r2SCAN+rVV10 run on tetragonal YGaO (P4/nmm) finished: ratio of the second-greatest to the greatest of the three principal plasma energies = 1